[r2SCAN meta-GGA] HfZr3O8 in I-42m: Tr(κL)/3 at 300 K = 3.574 W/m-K, κL perpendicular to c at 300 K = 3.852 W/m-K, lattice thermal conductivity parallel to c (300 K) = 3.018 W/m-K, directionally averaged lattice thermal conductivity at 300 K without isotope scattering = 3.580 W/m-K